Simulation summary

alpha-Co (0001) surface, thickness t = 6.0 Å by GGA-PBE → workfunction 5.0 eV; vs measured: work function 5.2 eV (single crystal, (0001) face, angle-resolved photoemission)
MoCoSi, (110)-oriented slab, film thickness ~8 Å, plane indexed on the ordered lattice, Pt replacing the outermost Co atoms by AM05 → workfunction 4.7 eV
hexagonal Mg14AlBi [#187], neutral Mg monovacancy (next to 2 Al and 10 Mg), 32-atom supercell, elemental reference states by PET-MAD-S 1.6 (machine-learned potential) → energy of formation 0.9 eV
rocksalt CdO by GGA-PBE → bulk elastic modulus 126 GPa; vs measured: bulk modulus 140 GPa
tetragonal YSiGeTaO8 [#119] by MACE-MPA-0 (machine-learned potential) → Debye temperature (elastic) 507.4 K
hexagonal CoAg [#187] by GGA-PBEsol → DOS near EF (about ±0.2 eV) 1.144 states/eV per atom, average Fermi velocity 3.046 10⁵ m/s, spin polarisation of the electronic states near the Fermi level -73.09 %, largest atomic spin magnetic moment 1.778 μ_B
tetragonal SnGe2N4 [#122] by r²SCAN → average ε∞ 5.840, directionally averaged long-wavelength refractive index 2.417
C11b WSi2 (110) surface, thickness t = 9.1 Å by GGA-PBE → workfunction 4.3 eV; vs measured: WSi2 (I4/mmm): work function 4.62 eV